DFT results

Q: What does DFT (PBE) give for ordered Hg0.5Zn0.5F2 (I4_1/amd, tetragonal)?
A: The formation energy is -1.74 eV/atom.

Task: estimate the SevenNet-l3i5 (machine-learned potential) result for ordered SnS0.25Se1.75 (C2, monoclinic).
Answer: formation energy -0.32 eV/atom

Q: What does DFT (LDA) give for Ca2 Nb1 Se6 Ti1 (P-3m1, trigonal)?
A: The formation energy is -1.16 eV/atom.

Q: What does vdW-DF-cx give for CoAuSn8 (C222)?
A: The formation energy is -0.07 eV/atom.

Task: estimate the DFT (LDA) result for MgMnTe2 (P3m1) (remark: not the ground state).
Answer: formation energy -0.19 eV/atom

Q: What does PET-OMat-S (machine-learned potential) give for Co5 Ni4 Pd1 (P3m1, trigonal)?
A: The formation energy is 0.04 eV/atom.

Task: estimate the DFT (PBEsol) result for ordered AlP0.5Sb0.5 (R-3m, rhombohedral).
Answer: formation energy -0.17 eV/atom

Task: estimate the DFT (r2SCAN) result for TiSiO4 (Cmmm).
Answer: formation energy -3.08 eV/atom

Q: What does PET-OMat-S (machine-learned potential) give for ordered Sc0.25Ga0.75N (Pm, monoclinic)?
A: The formation energy is -0.77 eV/atom.

In experiments on BP (phase not stated), the formation enthalpy is -27.6 kcal/mol (298 K, crystalline, fluorine bomb calorimetry).
Q: What does SevenNet-l3i5 (machine-learned potential) give for BP (Fmm2) (remark: doubtful: it includes the strain energy of another functional's geometry)?
A: The formation energy is -0.02 eV/atom.

In the lab, Cd1 P2 Si1 (I-42d) shows a formation enthalpy of -108.8 kJ/mol.
Q: What does PET-OMAD-S (machine-learned potential) give for Cd1 P2 Si1 (P3m1, trigonal) (remark: doubtful: it includes the strain energy of another functional's geometry)?
A: The formation energy is 0.01 eV/atom.

Task: estimate the r2SCAN+rVV10 result for F4 Fe1 In2 (I4/mmm, tetragonal).
Answer: formation energy -1.93 eV/atom

Task: estimate the SCAN result for Al3 Co1 Ni1 Pt1 (Amm2, orthorhombic) (remark: doubtful: it includes the strain energy of another functional's geometry).
Answer: formation energy -0.92 eV/atom

Task: estimate the PET-OMat-S (machine-learned potential) result for RuCu2Al (Fm-3m).
Answer: formation energy -0.03 eV/atom

Task: estimate the MACE-MPA-0 (machine-learned potential) result for TaIrCo2 (P4/mmm).
Answer: formation energy -0.39 eV/atom

Q: What does DFT (PBE) give for antiperovskite Ti3TlC?
A: The formation energy is -0.49 eV/atom.